{"formula": "decomposition of surface-bound CCHCHC to 2 surface-bound CHC fragments on aluminum/nickel-terminated NiAl(110)", "xc": "RPBE//rev-vdW-DF2", "activation barrier relative to the adsorbed reactant [eV]": 1.53}
{"formula": "reaction Al(N(CH3)2)2* → Al(N(CH3)2)* + N(CH3)2* on Al-terminated θ-CuAl2(001) precovered with 13.7 O per nm²", "case": "periodic surface cell of 1.46 square nanometres", "xc": "harmonic transition-state theory on optB88-vdW//rev-vdW-DF2", "remark": "the same calculation in rev-vdW-DF2 missed its lab check on clean surfaces' barriers; the surface itself rearranges; the layer rearranges into a lower form than its reference; the layer has a lower arrangement that the search missed; the saddle has no imaginary mode on a rigid slab; may include a further rebuilding of the surface; may be too fast, as any rise to the separated fragments isn't counted", "log10 of the backward rate constant in site⁻¹ s⁻¹ at 300 °C and unit coverages": 7.1}
{"formula": "a-InGaZnO4 functionalized with OH at 6.9 groups/nm²", "case": "C atom (bonded to 3 H and N; one of 4 alike) of intact adsorbed SiMe2(NMe2)2, coverage 0.86 × 10¹⁴ cm⁻²", "xc": "PBEsol ΔSCF on r2SCAN+rVV10 geometries", "remark": "not checked against measurements; one small patch, and a learned potential made the glass; the surface is metastable, as it has a lower form; a bond of the surface opens", "ΔBE(C 1s) relative to C bonded to 3 H and 1 N in Me2Si(NMe2)2(g) [eV]": -0.57}
{"formula": "amorphous Ga-Zn-O with Ga:Zn = 5:1", "case": "H atom (neighbours Ga at 1.65 Å (which has 3 O), Ga at 1.97 Å (4 O); nearest O at 2.53 and 2.53 Å) at an O vacancy holding one H (charge 0; as H on metal; the missing O was bonded to 2 Ga and 1 Zn; nearest metals Ga at 1.8 Å, Zn at 2.0 Å, Ga at 2.2 Å, Ga at 2.6 Å and Ga at 2.8 Å)", "xc": "HSE06 on r2SCAN geometries", "remark": "not checked against measurements; a learned potential made the glass; this form is never the stable one in HSE06", "¹H Fermi contact hyperfine coupling [MHz]": 113, "¹H hyperfine coupling tensor principal component (smallest in magnitude) [MHz]": 107, "intermediate-magnitude principal value of the ¹H hyperfine tensor [MHz]": 111, "largest-magnitude eigenvalue of the ¹H hyperfine matrix [MHz]": 120}